Calculated properties

2×2 Al adatom structure of clean AlN(000-1), reaction N2H4(g) → NH2* + NH2* (dissociative adsorption; NH2 goes to the Al adatom and NH2 to the N rest atom) at an adatom and the nearest rest atom (bare Al and bare N), A = 1.00 nm² per surface cell
functional: HSE06-D3(BJ)//r²SCAN+rVV10
remark: not checked against measurements
adsorption energy before reaction (negative if bound): -2.24 eV
reaction energy (from the separated reactants to the product): -3.28 eV

a-SiO2 with F at an areal density of 4.1 × 10¹⁴ cm⁻², etch step (*O)SiF3 + ClF3(g) → *OClF2 + SiF4(g) (ClF3 breaking the last Si-O back bond; once the site has reacted with 2 HF), four-coordinate Si site, Si-F = 1.56/1.57/1.57 Å and Si-O = 1.60 Å in the initial state, 1.60 Å bond dissociates, 1.45 nm² periodic cell
functional: RPBE//r²SCAN+rVV10
remark: not checked against measurements; one patch of a glass that a learned potential made; one site of one small amorphous model; the surface is metastable, as it has a lower form
adsorption energy before reaction (negative if bound): -0.09 eV
reaction energy (from the separated reactants to the separated products): 0.30 eV
reaction energy (from the separated reactants to the separated products, at the best site found): -0.51 eV
reaction energy (from the separated reactants to the adsorbed products, before desorption): 0.45 eV

otherwise unpassivated GaN(10-10) surface, reaction N2H4(g) + Cl* → N2H3* + HCl(g) (exchange with a surface group; the molecule's H atom bonds to the surface group's Cl atom, and the rest of the molecule stays on the surface) at a surface Ga atom, H* on an N next to the site, 1.32 nm² cell
functional: rev-vdW-DF2//r²SCAN+rVV10
remark: not checked against measurements
adsorption energy before reaction (negative if bound): -2.18 eV
reaction energy (from the separated reactants to the separated products): 0.38 eV

amorphous HfO2 with 6.7 F per nm², etch step *HfF4 + HCl(g) → *HfF4-Cl + H (on 1 O), where Cl is shared with Hf (HCl splitting its H-Cl bond), at a site where one Hf atom starts bonded to O at 1.96, O at 2.03, O at 2.03, F at 2.16, F at 2.18, F at 2.25, F at 2.43 Å, 1.19 nm² cell
functional: HSE06-D3(BJ)//r²SCAN+rVV10
remark: not checked against measurements; one patch of a glass that a learned potential made; one site of one small amorphous model; the surface is metastable, as it has a lower form
adsorption energy before reaction (negative if bound): -0.70 eV

H-covered Si(100)-(2×1) at 1 ML (one H per dimer atom), reaction Si-H* + Co(iPr-amd)2 → Si-Co(iPr-amd)* + HiPr-amd (ligand exchange on a hydrogen-ended surface; iPr-amd = N,N'-diisopropylacetamidinato), A = 1.18 nm² per surface cell
functional: RPBE//r²SCAN+rVV10
remark: not checked against measurements; a structure isn't fully relaxed
adsorption energy before reaction (negative if bound): 0.67 eV
reaction energy (from the separated reactants to the separated products): 1.01 eV
reaction energy (from the separated reactants to the separated products, at the best site found): 0.18 eV
reaction energy (from the separated reactants to the adsorbed products, before desorption): 1.91 eV

a-Si3N4 with 4.3 NH2/nm² and 4.3 NH/nm², etch step (*N)2(*NH)Si(NH2) + HF(g) → (*N)(*NH)SiF(NH2) + *NH (HF breaking the Si-N back bond (to *N)), Si center with Si-N distances of 1.71, 1.71, 1.81 and 1.85 Å before reaction, 1.85 Å bond cleaved, 1.16 nm² simulation cell
functional: HSE06-D3(BJ)//r²SCAN+rVV10
remark: not checked against measurements; one patch of a glass that a learned potential made; one site of one small amorphous model; the surface is metastable, as it has a lower form
adsorption energy before reaction (negative if bound): -0.89 eV

Cl-covered Si0.5Ge0.5(100) surface (2×1, 1 Cl on each dimer atom), etch step (*Ge)(*Si)GeCl2 + H(g) → (*Ge)GeHCl2 + *Si• (H• breaking the Ge-Si back bond, from the Ge side; once the site has reacted with 1 Cl2), at a site with one Ge that starts bonded to Cl at 2.18, Cl at 2.27, Si at 2.44 and Ge at 2.52 Å, whose 2.44 Å bond breaks, 1.22 nm² cell
functional: rev-vdW-DF2//r²SCAN+rVV10
remark: not checked against measurements; includes the strain of a crowded layer; one random arrangement of the alloy
adsorption energy before reaction (negative if bound): -0.07 eV
reaction energy (from the separated reactants to the product): -1.46 eV
reaction energy (from the separated reactants to the product, at the best site found): -2.00 eV

fluorinated α-Al2O3(0001) with 10.2 F/nm², ligand transfer F* + GeCl4 → Cl* + GeFCl3, which hands Cl to a top Al atom (originally bonded to 2 O and 2 F), surface area of 1.37 nm² per cell
functional: ωB97M-V//r²SCAN+rVV10
remark: not checked against measurements; the starting site has a lower form
adsorption energy before reaction (negative if bound): -0.47 eV
reaction energy (from the separated reactants to the separated products): 0.27 eV
reaction energy (from the separated reactants to the adsorbed products, before desorption): -0.47 eV
desorption energy of the gaseous product: 0.74 eV

Ge(110) surface with each topmost Ge atom bonded to one H atom, etch step (*Ge)(*GeH)GeI2 + HI(g) → (*Ge)GeI3 + *GeH2 (HI breaking the Ge-Ge chain bond; once the site has reacted with 1 HI), simulation cell of 1.36 nm²
functional: RPBE//r²SCAN+rVV10
remark: not checked against measurements
adsorption energy before reaction (negative if bound): 0.09 eV

clean GaP(110), etch step HF(g) → F (on 1 Ga) + H (on 1 P) (HF splitting its H-F bond, starting over Ga and P), surface area of 1.25 nm² per cell
functional: rev-vdW-DF2//r²SCAN+rVV10
remark: not checked against measurements
adsorption energy before reaction (negative if bound): -0.56 eV
reaction energy (from the separated reactants to the product): -0.89 eV
energy of the same dissociation (from the separated reactants to its lowest product found, which may be bonded otherwise than in the equation): -1.07 eV

CuCl(110), ligand transfer Cl* + Zn(CH3)2 → CH3* + ZnCl(CH3), which hands CH3 to a top Cu atom (originally bonded to 3 Cl), 1.60 nm² cell
functional: ωB97M-V//r²SCAN+rVV10
remark: not checked against measurements; the whole slab distorted, so it may not be the real surface
adsorption energy before reaction (negative if bound): -0.31 eV
reaction energy (from the separated reactants to the adsorbed products, before desorption): -0.14 eV
reaction energy (from the separated reactants to the separated products, in the surface's lowest form found): 0.15 eV

otherwise clean InN(10-10), reaction GaCl3(g) + NH2* → NH(GaCl2)* + HCl(g) (exchange with a surface group; the two bonds swap partners) at a surface In atom, a neighbouring N bears H, 1.61 nm² cell
functional: rev-vdW-DF2//r²SCAN+rVV10
remark: not checked against measurements; the surface rearranged as it relaxed
adsorption energy before reaction (negative if bound): -3.09 eV
reaction energy (from the separated reactants to the separated products): 0.51 eV

dimer-reconstructed diamond(100)-(2×1) capped with one H per dimer atom, etch step (*C)2(*CH)CH + HCl(g) → (*C)2(*CH)CCl + H2(g) (HCl replacing H), simulation cell of 1.01 nm²
functional: rev-vdW-DF2//r²SCAN+rVV10
remark: not checked against measurements
adsorption energy before reaction (negative if bound): -0.13 eV
reaction energy (from the separated reactants to the separated products): 0.50 eV
reaction energy (from the separated reactants to the adsorbed products, before desorption): 0.45 eV
desorption energy of the gaseous product: 0.05 eV

GaF3(01-12), fivefold site, ligand transfer F* + AlCl3 → Cl* + AlFCl2, which hands Cl to a top Ga atom (originally bonded to 5 F), surface area of 2.01 nm² per cell
functional: rev-vdW-DF2//r²SCAN+rVV10
remark: not checked against measurements
adsorption energy before reaction (negative if bound): -2.04 eV

clean GaAs(110), reaction NH3 → NH2* + H* (dissociative adsorption), A = 1.35 nm² per surface cell
functional: RPBE//r²SCAN+rVV10
remark: not checked against measurements
adsorption energy before reaction (negative if bound): -0.71 eV
reaction energy (from the separated reactants to the product): 0.82 eV
reaction energy (from the separated reactants to the product, at the best site found): 0.36 eV

bare (111) surface of cubic bixbyite Y2O3, etch step *Y + *OH + HF(g) → *Y-F + H2O(g) (HF turning OH into H2O; once the site has reacted with 1 HF), simulation cell of 1.94 nm²
functional: HSE06-D3(BJ)//r²SCAN+rVV10
remark: not checked against measurements
adsorption energy before reaction (negative if bound): -1.19 eV
reaction energy (from the separated reactants to the separated products): -0.52 eV
reaction energy (from the separated reactants to the adsorbed products, before desorption): -1.37 eV
desorption energy of the gaseous product: 0.85 eV

LaF3(0001), ligand transfer F* + CF3COOH → CF3COO* + HF, which hands CF3COO to a top La atom (originally bonded to 9 F), 1.33 nm² cell
functional: r²SCAN+rVV10
remark: not checked against measurements
adsorption energy before reaction (negative if bound): -1.15 eV
reaction energy (from the separated reactants to the separated products): -0.27 eV
reaction energy (from the separated reactants to the adsorbed products, before desorption): -0.99 eV
desorption energy of the gaseous product: 0.72 eV

bare GaAs(110) surface, reaction AsH3(g) → AsH2* + H* (dissociative adsorption; AsH2 goes to the Ga atom and H to the N atom) at two bonded surface atoms (bare Ga and bare N), A = 1.35 nm² per surface cell
functional: rev-vdW-DF2//r²SCAN+rVV10
remark: not checked against measurements
adsorption energy before reaction (negative if bound): -0.52 eV
reaction energy (from the separated reactants to the product): -1.64 eV

bare (110) surface of rutile SnO2, ligand transfer O* + COCl2 → O-COCl* + Cl*, which hands Cl to a top Sn atom (originally bonded to 5 O), surface area of 1.29 nm² per cell
functional: HSE06-D3(BJ)//r²SCAN+rVV10
remark: not checked against measurements; sensitive to the slab's thickness
adsorption energy before reaction (negative if bound): -1.29 eV
reaction energy (from the separated reactants to the product): -2.98 eV
reaction energy (from the separated reactants to the product, at the best site found): -3.12 eV

bare Al(111) surface, reaction CCTBA → CO* + C11H10Co2O5* (dissociative adsorption), A = 1.10 nm² per surface cell
functional: r²SCAN+rVV10
remark: not checked against measurements; a more strongly bound state lies off this path
adsorption energy before reaction (negative if bound): -0.57 eV

clean m-ZrO2(-111), reaction SiH3(NiPr2) → SiH3* + NiPr2* (dissociative adsorption), in-plane supercell area of 1.33 nm²
functional: rev-vdW-DF2//r²SCAN+rVV10
remark: not checked against measurements
adsorption energy before reaction (negative if bound): -1.06 eV
reaction energy (from the separated reactants to the product): -1.18 eV
reaction energy (from the separated reactants to the product, at the best site found): -1.31 eV

CaF2(111) surface, ligand transfer F* + Hacac → acac* + HF, which hands acac to a top Ca atom (originally bonded to 7 F), surface area of 1.52 nm² per cell
functional: rev-vdW-DF2//r²SCAN+rVV10
remark: not checked against measurements
adsorption energy before reaction (negative if bound): -0.70 eV
reaction energy (from the separated reactants to the separated products): 0.65 eV
reaction energy (from the separated reactants to the adsorbed products, before desorption): -0.06 eV
desorption energy of the gaseous product: 0.71 eV

5-fold site of α-AlF3(01-12), ligand transfer F* + AlCl(CH3)2 → Cl* + AlF(CH3)2, which hands Cl to a top Al atom (originally bonded to 5 F; already with 2 Cl in place of as many F), surface area of 1.92 nm² per cell
functional: HSE06-D3(BJ)//r²SCAN+rVV10
remark: not checked against measurements
adsorption energy before reaction (negative if bound): -2.16 eV

HfF4(100), ligand transfer F* + GaCl3 → Cl* + GaFCl2, which hands Cl to a top Hf atom (originally bonded to 6 F), 1.52 nm² cell
functional: RPBE//r²SCAN+rVV10
remark: not checked against measurements
adsorption energy before reaction (negative if bound): 0.05 eV
reaction energy (from the separated reactants to the separated products): 0.69 eV
reaction energy (from the separated reactants to the adsorbed products, before desorption): 0.50 eV
desorption energy of the gaseous product: 0.19 eV